Computed values

formula & theory & valence band lineup (film measured from the substrate) [eV] & conduction band lineup (film measured from the substrate) [eV] \\
\hline
ZnO(112̄0)/Lu₂WO₆(100) heterostructure & r²SCAN+rVV10 with HSE06 band edges & 1.75 & -0.47 \\